crystal  symmetry  case  method  remark  result
PbMgSSe  P-6m2  -  HSE  -  calculated band gap 1.70 eV
HfTiS2Se2  -  sheet, +0.8% uniaxial strain along a shortest lattice vector  GGA-PBE  doubtful: the gap is so narrow that the bands may be crossed or inverted  calculated smallest direct gap 0.163 eV
O7ScSi2Y  C2, No. 5  -1% uniaxial strain parallel to [100]  GGA-PBEsol  -  lowest optical phonon at the zone centre (negative if imaginary) 129.5 cm⁻¹; mean electronic relative permittivity 3.454; long-wavelength refractive index (mean over directions) 1.859
CuLi2Mn3O8  R-3m, No. 166  -  PBE+U  -  lattice constant a 5.830 Å; lattice constant c 14.71 Å